Computed values

The band of the bend of CH bonded to two C and Ru (mixed with the C-C stretch of CH bonded to two C and Ru; the 4th highest in wavenumber of 8 such; 2 modes per cell) at the reacting site after the step Ru(chd)(CO)3 → Ru(chd)(CO)2* + CO (chd = 1,3-cyclohexadiene) on hydroxylated α-cristobalite SiO<sub>2</sub>(101) (single silanols, 4.9 OH/nm²) (slab model with a cell area of 1.6 nm²) was studied in DFT-PBEsol (remark: not checked against measurements; the product may have lower forms), where its infrared intensity (per cell, field normal to the surface) equals 4.0 km/mol.
Within rev-vdW-DF2, the band of the bend of CH bonded to two C and O (2 modes per cell) at the reacting site after the step AlMe2(OiPr) → AlMe(OiPr)* + Me* on bare Ru(0001) (1.0 nm² cell) (remark: not checked against measurements; the product may have lower forms) is found to have an infrared intensity (per cell, field normal to the surface) of 3.6 km/mol.
Within DFT-PBEsol, the band of the bend of SiH bonded to Ge and two Si (2 modes per cell) at the reacting site after the step Br* + H* → HBr(g) (at two bonded surface atoms (Ge-Br and Ge-H)) on Si(110) covered with hydrogen except at the reacting site (slab model with a cell area of 1.3 nm²) (remark: not checked against measurements; the product may have lower forms) is found to have an infrared intensity (per cell, field normal to the surface) of 1.1 km/mol.
Within rev-vdW-DF2, the band of the skeletal bend at CH bonded to two C and Ru (mixed with the C-C stretch of CH bonded to two C and Ru; the highest in wavenumber of 3 such; one mode per cell) at the reacting site after the step Ru(EtCp)2 → C14H17Ru* + H* (Ru(EtCp)2 dissociates at a C-H bond of an ethyl's CH3) on Ir(111) with fcc-site O at one-quarter-monolayer coverage in a (2×2) arrangement (slab model with a cell area of 1.0 nm²) (remark: not checked against measurements; the product may have lower forms) is found to have an infrared intensity (per cell, field normal to the surface) of 0.2 km/mol.
Within DFT-PBEsol, the band of the Al-F stretch of F bonded to Al and Mo (the lower in wavenumber of 2 such; 3 modes per cell) at the reacting site after the step MoF6 → MoF5* + F* on Al(111) with no preadsorbed species (slab model with a cell area of 1.1 nm²) (remark: not checked against measurements; the product may have lower forms) is found to have an infrared intensity (per cell, field normal to the surface) of 4.0 km/mol.
The band of the antisymmetric Si-C stretch of CH3 bonded to Si (2 modes per cell) at the reacting site after the step C-H* + SiMe3(NMe2) → C-SiMe3* + HNMe2 on hydrogen-terminated diamond (111) surface with one H on each surface C (slab model with a cell area of 0.9 nm²) was studied in DFT-PBEsol (remark: not checked against measurements; the product may have lower forms; rough, from few k-points), where its infrared intensity (per cell, summed over both in-plane directions) equals 43 km/mol.
The band of the Hf-O stretch of O bonded to Hf and Si (mixed with the skeletal bend at Si bonded to two C, N and O; one mode per cell) at the reacting site after the step O-H* + SiMe2(NMe2)2 → O-SiMe2(NMe2)* + HNMe2 on hydroxylated monoclinic HfO2(-111), with 2.3 terminal OH and 2.3 bridging OH per nm² (1.3 nm² cell) was studied in DFT-PBEsol (remark: not checked against measurements; the product may have lower forms; less sure, as it couples to atoms that were held; rough, from few k-points), where its infrared intensity (per cell, summed over both in-plane directions) equals 11 km/mol.
The band of the W-O stretch of O bonded to Mo and three W (mixed with the Mo-O stretch of O bonded to Mo and three W; the highest in wavenumber of 3 such; one mode per cell) at the reacting site after the step MoO2Cl* → MoO2* + Cl* (earlier: MoO2Cl2 dissociates at its bond to Cl) on W(110) with no preadsorbed species (slab model with a cell area of 1.1 nm²) was studied in r2SCAN+rVV10 (remark: not checked against measurements; other bonds also changed, which the equation doesn't show; the product may have lower forms), where its infrared intensity (per cell, field normal to the surface) equals 1.5 km/mol.
The band of the N-C stretch of CH2 bonded to C and N (2 modes per cell) at the reacting site after the step Hf(NEtMe)4 → Hf(NEtMe)3* + NEtMe* on clean Ge(100)-p(2×2) with buckled dimers (slab model with a cell area of 1.3 nm²) was studied in DFT-PBEsol (remark: not checked against measurements; another conformer than in r2SCAN+rVV10; the product may have lower forms; rough, from few k-points), where its infrared intensity (per cell, summed over both in-plane directions) equals 130 km/mol.
Within r2SCAN+rVV10, the band of the Sn-O stretch of O bonded to Mo and two Sn (3 modes per cell) at the reacting site after the step MoO2Cl2 → MoO2Cl* + Cl* on bare rutile SnO2(110) (1.3 nm² cell) (remark: not checked against measurements; the product may have lower forms; less sure, as it couples to atoms that were held) is found to have an infrared intensity (per cell, field normal to the surface) of 27 km/mol.
Within rev-vdW-DF2, the band of the in-plane vibration of H bonded to three Mo (mixed with the up-and-down vibration of H bonded to three Mo; 2 modes per cell) at the reacting site after the step OH* → O* + H* (earlier: OH is adsorbed alone) on bare Mo(110) (1.1 nm² cell) (remark: not checked against measurements; the product may have lower forms) is found to have an infrared intensity (per cell, field normal to the surface) of 0.3 km/mol.
The band of the torsion of OH bonded to Ga (one mode per cell) at the reacting site after the step O-H* + AlMe3 → O-AlMe2* + CH4 on InGaZnO<sub>4</sub> (amorphous, surface OH: 6.9 nm⁻²) (slab model with a cell area of 1.2 nm²) was studied in rev-vdW-DF2 (remark: not checked against measurements; one small patch, and a learned potential made the glass; the product may have lower forms), where its infrared intensity (per cell, field normal to the surface) equals 9.2 km/mol.